compound & space group & system & method & remark & result \\
\hline
Co₄Pd₃Pt₃Ni₂ & P1 & - & GGA-PBEsol & - & net magnetization 0.89 μ_B/atom \\
TaFe & Pm-3m & - & LDA & - & density of electronic states g(E) within roughly 0.4 eV on either side of the Fermi level 0.892 states/eV per atom; spin polarization near E_F 50.09 %; highest spin moment of any atom 1.014 μB \\
padmaite (PdBiSe) & - & - & GGA-PBEsol & - & density of electronic states g(E) within roughly 0.4 eV on either side of the Fermi level 0.414 states/eV per atom \\
MgCoCrS4 & Imma & Nb substituting for Cr, 1 in 4 & PBEsol+U & - & cell spin magnetic moment 11 μB; highest spin moment of any atom 3.180 μB \\
IrSi & P21/c & (010) surface, 15.9 Å film & r²SCAN & - & theoretical bandgap 0.00 eV \\
Pb₇S₅SeTe & Imm2 & - & r²SCAN & - & theoretical largest energy gap near the Fermi level 0.498 eV; theoretical energy separation between the highest filled and lowest empty states 0.498 eV \\
Ti₂Ga & Cmcm & - & mBEEF & - & density of electronic states g(E) within roughly 0.2 eV on either side of the Fermi level 0.896 states/eV per atom \\
YB₂C & Pbam & N_B (next to 1 B and 2 C), 1/16 substitution & r2SCAN+SOC & doubtful: it includes the strain energy of another functional's geometry & substitutional energy 1.75 eV \\
Sc4InGeC2 & P-6m2 & neutral Ge vacancy, 32-atom cell & r²SCAN & - & average outward displacement of the defect's nearest neighbors 0.056 Å; maximum change in position of a host atom 0.346 Å \\
Sc3TlB & Pm-3m & neutral Sc vacancy, 35-atom cell & r²SCAN & - & average outward displacement of the defect's nearest neighbors 0.100 Å; maximum change in position of a host atom 0.217 Å \\
CuAl₂Se₄ & I-42m & (101) surface plane, slab thickness = 4.8 Å & GGA-PBEsol & - & electron work function 5.87 eV \\
HgZn₅Te₆ & R3 & Ga_Zn (site 1 of 3), 1/10 substitution & r²SCAN & - & unit-cell parameter a 7.613 Å; unit-cell parameter c 21.55 Å; average distance from the dopant site to its 4 nearest neighbors 2.783 Å; change in cell volume per atom 1.559 % \\
TaSi2 & P3112 & V substituting for Ta, 1 in 9 & r²SCAN & - & density of electronic states g(E) within roughly 0.4 eV on either side of the Fermi level 0.297 states/eV per atom \\
BaCa2P2 & P-3m1 & (10-11) surface, 14.5 Å film & PET-OMAD-S (machine-learned potential) & - & specific surface energy 0.44 J/m2 \\
LiNbO3-type ZnSnO3 & R3c & Mg substituting for Zn, 1 in 8 & r²SCAN & - & substitutional energy -2.82 eV \\
Ti5AlSb2 & C2/c & neutral Ti-on-Al antisite, 32-atom cell & HSE06 & - & density of electronic states g(E) within roughly 0.4 eV on either side of the Fermi level 0.657 states/eV per atom \\